{"formula": "SnInNi6Sc8", "sg": "P2/m", "xc": "PBEsol", "calculated Eg [eV]": 0.0}